Calculated properties

formula  space group  theory  result
NiMn<sub>5</sub>O<sub>12</sub>  C2/m  r²SCAN+U+rVV10  nearest neighbours (Ni–O) 1.87 Å; nearest neighbours (Mn–O) 1.90 Å
C<sub>2</sub>H<sub>10</sub>MgN<sub>8</sub>O<sub>4</sub>  P2<sub>1</sub>/c  r²SCAN+rVV10  nearest neighbours (O–H) 0.98 Å; nearest neighbours (C–H) 1.08 Å; nearest neighbours (N–N) 1.30 Å; nearest neighbours (C–N) 1.33 Å; nearest neighbours (Mg–O) 2.05 Å
Ba8Pt3S  R-3m  r²SCAN+rVV10  nearest neighbours (Ba–Pt) 3.11 Å; nearest neighbours (Ba–S) 3.15 Å
Ta<sub>3</sub>SeI<sub>3</sub>Br<sub>4</sub>  P3m1  r²SCAN+rVV10  nearest neighbours (Ta–Se) 2.52 Å; nearest neighbours (Ta–Br) 2.56 Å; nearest neighbours (Ta–I) 2.87 Å
CeOBr<sub>2</sub>  P2<sub>1</sub>/m  r²SCAN+rVV10  nearest neighbours (Ce–O) 2.20 Å; nearest neighbours (Ce–Br) 2.96 Å
MgZr<sub>2</sub>Ni<sub>2</sub>  P4/mbm  r²SCAN  nearest neighbours (Ni–Ni) 2.59 Å; nearest neighbours (Zr–Ni) 2.68 Å; nearest neighbours (Mg–Ni) 2.88 Å
KCaCo<sub>2</sub>Cl<sub>8</sub>  P-1  r²SCAN+U+rVV10  nearest neighbours (Co–Cl) 2.20 Å; nearest neighbours (Ca–Cl) 2.71 Å; nearest neighbours (K–Cl) 3.35 Å
Mn<sub>3</sub>Pt<sub>4</sub>Cu  Pmmm  r²SCAN  nearest neighbours (Mn–Pt) 2.67 Å; nearest neighbours (Pt–Cu) 2.69 Å
Ti<sub>3</sub>S  Cmcm  r²SCAN  nearest neighbours (Ti–S) 2.46 Å
Cs3Rb3ZnCoO5  Cm  r²SCAN+U  nearest neighbours (Co–O) 1.83 Å; nearest neighbours (Zn–O) 1.88 Å; nearest neighbours (Cs–O) 2.80 Å; nearest neighbours (Rb–O) 2.85 Å
LiF<sub>3</sub>  R-3m  r²SCAN  nearest neighbours (F–F) 1.69 Å; nearest neighbours (Li–F) 2.01 Å
Li<sub>2</sub>HPO<sub>3</sub>·H<sub>2</sub>O  P2<sub>1</sub>/c  r²SCAN+rVV10  nearest neighbours (H–O) 0.97 Å; nearest neighbours (H–P) 1.40 Å; nearest neighbours (P–O) 1.52 Å; nearest neighbours (Li–O) 1.87 Å
GaGeBr  Cmcm  r²SCAN+rVV10  nearest neighbours (Ga–Ge) 2.43 Å; nearest neighbours (Ga–Br) 2.54 Å
Y<sub>4</sub>ZrIn<sub>5</sub>  P4/mmm  r²SCAN  nearest neighbours (Zr–In) 3.15 Å; nearest neighbours (Y–In) 3.28 Å
Zr<sub>5</sub>NbZn<sub>4</sub>  P4/mmm  r²SCAN  nearest neighbours (Zr–Zn) 2.89 Å; nearest neighbours (Zr–Nb) 2.93 Å
Hf<sub>4</sub>ZrZn  P4/mmm  r²SCAN  nearest neighbours (Hf–Zn) 2.88 Å; nearest neighbours (Hf–Hf) 3.10 Å; nearest neighbours (Zr–Zr) 3.19 Å
Rb<sub>2</sub>SnI<sub>2</sub>Cl<sub>2</sub>  I4/mmm  r²SCAN+rVV10  nearest neighbours (Sn–Cl) 2.74 Å; nearest neighbours (Sn–I) 3.14 Å; nearest neighbours (Rb–Cl) 3.61 Å
Sm<sub>10</sub>S<sub>19</sub>  P4<sub>2</sub>/n  r²SCAN  nearest neighbours (S–S) 2.15 Å; nearest neighbours (Sm–S) 2.82 Å
CsRbIn<sub>2</sub>I<sub>6</sub>  R3  r²SCAN+rVV10  nearest neighbours (In–I) 2.94 Å; nearest neighbours (Rb–I) 3.76 Å; nearest neighbours (Cs–I) 3.86 Å
InHf<sub>5</sub>S<sub>8</sub>  C2/m  r²SCAN  nearest neighbours (Hf–S) 2.52 Å; nearest neighbours (In–S) 3.47 Å
C<sub>6</sub>H<sub>10</sub>O<sub>2</sub>S  Pnma  r²SCAN+rVV10  nearest neighbours (C–H) 1.08 Å; nearest neighbours (C–C) 1.34 Å; nearest neighbours (O–S) 1.45 Å
Cs5I3Br2  C2/m  r²SCAN+rVV10  nearest neighbours (Cs–Br) 3.64 Å; nearest neighbours (Cs–I) 3.79 Å
Ca2Ag2Al  Immm  r²SCAN  nearest neighbours (Ag–Al) 2.69 Å; nearest neighbours (Ca–Ag) 3.15 Å
monoclinic Cu₂CeK₃Cl₉  C2/m  r²SCAN+rVV10  nearest neighbours (Cu–Cl) 2.37 Å; nearest neighbours (Ce–Cl) 2.67 Å; nearest neighbours (K–Cl) 3.18 Å
ScNiPdSn  F-43m  r²SCAN  nearest neighbours (Ni–Sn) 2.77 Å; nearest neighbours (Sc–Ni) 2.77 Å; nearest neighbours (Sc–Pd) 2.77 Å
CuNi<sub>2</sub>AsO<sub>6</sub>  P1  r²SCAN+U  nearest neighbours (As–O) 1.80 Å; nearest neighbours (Ni–O) 1.88 Å; nearest neighbours (Cu–O) 1.91 Å
Ca2Y  P-3m1  r²SCAN  nearest neighbours (Ca–Y) 3.77 Å
CuZrI<sub>6</sub>  C2  r²SCAN+rVV10  nearest neighbours (Cu–I) 2.57 Å; nearest neighbours (Zr–I) 2.74 Å
K<sub>2</sub>Cu<sub>2</sub>PaS<sub>4</sub>  C2/m  r²SCAN  nearest neighbours (Cu–S) 2.32 Å; nearest neighbours (Pa–S) 2.73 Å; nearest neighbours (K–S) 3.19 Å
CaY5Te6  C2/m  r²SCAN+rVV10  nearest neighbours (Ca–Te) 3.07 Å; nearest neighbours (Y–Te) 3.07 Å
YAuOSe  P21  r²SCAN  nearest neighbours (Y–O) 2.25 Å; nearest neighbours (Au–Se) 2.41 Å
DyAlGe  Cmcm  r²SCAN  nearest neighbours (Al–Ge) 2.71 Å; nearest neighbours (Dy–Ge) 2.93 Å